Calculated properties

OH-terminated α-cristobalite SiO2(101) with 4.9 single Si-OH groups per nm², band of the bend of SiH bonded to two N and O (mixed with the torsion of OH bonded to Si; the lower in wavenumber of 2 such; one mode per cell) at the reacting site after the step Hf-O-H* + SiH(NMe2)3 → Hf-O-SiH(NMe2)2* + HNMe2 (earlier: HfCl4 binds at O-H and loses Cl as HCl, then H2O replaces the grafted group's Cl with OH, releasing HCl (three times)), slab model with a cell area of 1.6 nm² by r2SCAN+rVV10 (remark: not checked against measurements; the product may have lower forms) => surface-normal component of the infrared intensity per cell 9.5 km/mol